Q: What does r2SCAN+rVV10 give for Mo_i in GeAsSe (space group Pnna) (remark: this charge state isn't settled)?
A: The shortest Mo–Se bond length, q = +4 is 2.43 Å, the shortest Mo–Ge bond length, q = +2 is 2.57 Å, the shortest Mo–Ge bond length, q = +1 is 2.43 Å, the shortest Mo–Ge bond length, q = 0 is 2.48 Å, the shortest Mo–Ge bond length, q = -1 is 2.46 Å and the shortest Mo–Ge bond length, q = -2 is 2.48 Å.